Simulation summary

According to r2SCAN+rVV10, BaLiCsI4 (space group P21/m) has an electrons per atom (filled shells, Cs 5p) of 6.0, a band centre from the valence band top (filled shells, Cs 5p) of -7.43 eV, an electrons per atom (filled shells, Ba 5p) of 6.0, a band centre from the valence band top (filled shells, Ba 5p) of -12.42 eV, an electrons per atom (filled shells, I 5p) of 5.7 and a band centre from the valence band top (filled shells, I 5p) of -1.23 eV.
According to r2SCAN shifted to the HSE06 gap, RbCr3S3 (space group P63/m) has a refractive index at long wavelengths of 2.60, an electronic permittivity of 6.75, a refractive index at 589 nm of 3.32, a birefringence at long wavelengths of 0.427, a birefringence at 589 nm of 1.897 and an onset of direct absorption at 1 per μm of 1.88 eV.